Al4GaN5 (space group I-4) by r2SCAN+D3(BJ) (remark: doubtful: it includes the strain energy of another functional's geometry) => ΔE_f -1.4 eV/atom
Ag3FO4S (space group P-43m) by SevenNet-l3i5 (machine-learned potential) => ΔE_f -0.9 eV/atom
CaSnZn2 (space group Fm-3m) by r2SCAN+rVV10 => ΔE_f -0.2 eV/atom
GaHfIrMg (space group F-43m) by DFT (PBEsol) => ΔE_f -0.6 eV/atom
Ge2Si5Sn (space group P3m1) by DFT (r2SCAN) => ΔE_f 0.1 eV/atom
CuHfPt2 (space group I4/mmm) by TM => ΔE_f -0.9 eV/atom
Si2TaTi (space group Pmn21) by hybrid DFT (HSE06) (remark: doubtful: it includes the strain energy of another functional's geometry) => ΔE_f -0.7 eV/atom
CdSTe4Zn4 (space group I-4) by PET-MAD-S 1.6 (machine-learned potential) => ΔE_f -0.6 eV/atom
HfZnZr (space group I4mm) by r2SCAN+SOC => ΔE_f -0.2 eV/atom
Ta2Tl (space group I4/mmm) by hybrid DFT (HSE06) => ΔE_f 0.3 eV/atom
CaCl6GeNa2 (space group R3) by PET-OMAD-S (machine-learned potential) => ΔE_f -1.7 eV/atom
Ru2FePd5 (space group I4/mmm) by SevenNet-0 (machine-learned potential) (remark: not the ground state) => ΔE_f 0.1 eV/atom
Ir3Rh3Ta2VZn3 (space group Imm2) by DFT (r2SCAN) => ΔE_f -0.6 eV/atom
Al3Ni2W (space group P4/mmm) by r2SCAN+rVV10 (remark: doubtful: it includes the strain energy of another functional's geometry) => ΔE_f -0.4 eV/atom
CuInZr (space group F-43m) by MACE-MPA-0 (machine-learned potential) => ΔE_f -0.2 eV/atom
F7NbSr (space group P21/m) by r2SCAN+D3(BJ)-ATM => ΔE_f -3.7 eV/atom